First-principles data

Calculations on monoclinic P21/c Hf0.5Zr0.5O2 with 18.8% cation-site Al doping and 4.69% of O sites vacant for charge compensation (fully relaxed, single Hf13Zr13Al6O61 SQS) with HSE06 yield a mean static permittivity (at fixed strain) of 18.0, a lowest principal static permittivity (at fixed strain) of 15.7, a middle principal static permittivity (at fixed strain) of 18.5 and a highest principal static permittivity (at fixed strain) of 19.8.
Calculations on the tetragonal P42/nmc phase of Hf0.5Zr0.5O2 with La (6.25% of cation sites) and Al (6.25% of cation sites), charge-balanced by vacancies on 3.12% of the O sublattice (fully relaxed, single Hf14Zr14La2Al2O62 SQS) with HSE06 (remark: the same calculation in r2SCAN+rVV10 missed its lab check; the tetragonal cell is distorted, and is tetragonal only on average) yield a mean static permittivity (at fixed strain) of 29.4, a lowest principal static permittivity (at fixed strain) of 23.6, a middle principal static permittivity (at fixed strain) of 31.2 and a highest principal static permittivity (at fixed strain) of 33.4.